HSE06 run on RbBe2F5 (C2) finished: lattice constant a = 8.204 Å, lattice constant b = 4.602 Å, β of the conventional cell = 93.19 °
HSE06 run on AuGaS2 (Cc), (010) face, 12.6 Å film finished: mean distance to the nearest neighbour = 2.271 Å, distance between the film's outermost nuclei = 12.29 Å, shortest distance between two atoms = 2.147 Å
r2SCAN run on Fe4Co (P-3m1), (10-10) face, 4.2 Å film (remark: doubtful) finished: work function = 4.20 eV
PBEsol run on RhAsS (Pmn21), (010) surface, 9.4 Å film finished: computed band gap = 0.00 eV [experiment: bulk RhAsS (phase not stated): band gap = 1.2 eV]
optPBE-vdW run on HfTi2V2N5 (I4/mmm), W substituting for Hf, 1 in 5 (remark: doubtful: the cells may differ in a second way, such as a distortion that only some of them made, so their differences needn't come from the stated change) finished: density of states within about 0.4 eV of the Fermi level = 0.519 states/eV per atom
HISS+SOC run on InGaP2 (R-3m), (11-20) face, 9.9 Å film finished: computed band gap = 1.42 eV [experiment: bulk Ga0.5In0.5P (alloy, F-43m): band gap = 1.9 eV (298 K, direct, random alloy (disordered Ga/In))]
r2SCAN run on Sc3Pt7Si4 (P-1), Nb at the Sc position (16-fold site), 1 in 6 finished: lattice constant a = 3.935 Å, lattice constant b = 7.710 Å, lattice constant c = 8.081 Å, mean distance from the doped site to its 16 nearest neighbours = 3.119 Å, change in volume per atom = -1.031 %
PBEsol run on Ta2Se3 (P2_1/m), (110) face, 8.9 Å film finished: surface energy = 1.45 J/m²